Simulation summary

Formula; Case; Theory; Remark; Distance from the Ti antisite atom to the nearest Si atom [Å]; Minimum Ti-Ti interatomic distance measured from the antisite atom [Å]; Distance from the Ti antisite atom to the nearest Ta atom [Å]; Bader atomic charge, Ti antisite atom [e]; m_Hirshfeld(Ti antisite) [Bohr magnetons]; Voronoi volume of the Ti antisite [Å^3]
Ti substituting for Si at the coincidence interface of C54 TiSi2(001) with Ta-terminated WC-type TaN(0001); most stable site, one antisite atom per 1.38 nm², matched at 7:19 surface cells, rotated by 4.2°, TaN strained by -1.2% and -1.8%, with a the shortest axis and c the longest; r2SCAN; "an idealized interface, with no sites tried inside the TaN; the host has moments that may be an artifact"; 2.46; 2.59; 2.75; 0.98; 0.00; 14.4